First-principles data

compound & space group & case & method & remark & result \\
\hline
Mg substituted for one N atom 2.4 Å below the N-terminated ε-TaN(10-11) surface & - & Mg relaxes off the site & rev-vdW-DF2 & this method missed its lab check on pure metals; metastable, as the impurity lies over 1 eV lower away from the site; reference state: metastable, as a structure with a displaced host atom lies over 1 eV lower & segregation energy relative to the equivalent site 4.8 Å below the surface (negative if this site is favored) -1.76 eV \\
CuCl adsorbed on the H-precovered Al-terminated θ-CuAl2(001) surface (19.2 H atoms/nm²) & - & 1.46 nm² cell & rev-vdW-DF2 & - & smallest bond length between Cu of the adsorbate and Al of the surface 2.47 Å; shortest adsorbate-surface Cu-Cu bond length 2.58 Å; smallest bond length between Cl of the adsorbate and Al of the surface 2.20 Å; intra-adsorbate Cu–Cl bond length 2.56 Å \\
amorphous In-Ga oxide (In:Ga = 3:1) & - & O atom (bonded to 2 In and 1 Ga; 3.78 Å from the defect) at an O vacancy holding two H (charge +2; as one H on metal and a hydroxyl; the missing O was bonded to 4 In; nearest metals In at 2.2 Å, In at 2.2 Å, In at 2.2 Å, In at 2.7 Å and In at 3.8 Å) & HSE06 on r2SCAN geometries & such values missed their lab check; a learned potential made the glass & C_Q(¹⁷O) 5.63 MHz \\
α-Al2O3 & R-3c & complex formed by an Y atom occupying an Al lattice site and the O vacancy, in its lowest form at each charge & DD-r2SCAN & the supercell may bias an open shell's anisotropy; not checked against measurements & minimum eigenvalue of the elastic dipole tensor P(q = +1), electron chemical potential at the VBM (positive for a defect that expands the host) 12.8 eV; second-largest principal value of the elastic dipole tensor P_ij at q = +1 with the Fermi level at the valence band edge (positive sign for expansion) 16.5 eV; largest principal value of the elastic dipole tensor in charge state +1 with the Fermi level at the VBM (positive for lattice expansion) 19.4 eV \\
diamond cubic Si & Fd-3m & In on Si's site next to Pt on Si's site, charge 0, spin 1/2, about Cs symmetry, nucleus: Pt with 3 Si at 2.32 to 2.34 Å and 1 In at 2.63 Å, part of the defect, 2.34 Å from the atom with the most spin & r2SCAN on HSE06 geometries & - & integrated spin magnetization in the atom's Voronoi volume 0.177 electrons \\
Ti transport along the Σ11 (113)/[1-10] symmetric tilt grain boundary in face-centred cubic Ir & - & - & DFT-PBEsol & the same calculation in r2SCAN missed its lab check & Q ∥ [1-10] (incl. any defect formation) 2.93 eV; Q ∥ [33-2] (incl. any defect formation) 4.12 eV; activation energy in the easiest direction minus the bulk value -1.87 eV; lowest grain-boundary diffusion activation energy relative to bulk, including the segregation energy -1.87 eV \\
rutile GeO2 & - & Co atom occupying a Ge lattice site, charge -2, spin 3/2, about D2h symmetry, nucleus: Co with 6 O at 2.01 Å, part of the defect and with the most spin & PBEsol on HSE06 geometries & transition-metal guests' couplings missed their lab check; the orbital term is left out, and may be large & isotropic hyperfine coupling constant of ⁵⁹Co -141 MHz; axial hyperfine interaction constant b for Co-59 (A∥ = a + 2b) -37.2 MHz \\
O-vacancy defect in an a-In-W-O film composition of In:W = 5:1 (atomic) & - & mean over 7 sites with 4 In around the O site & DFT-HSE06 & a learned potential made the glass; probably too shallow; leaves out levels buried in the valence band & occupied Kohn–Sham defect level relative to the CBM, q = 0 -1.66 eV \\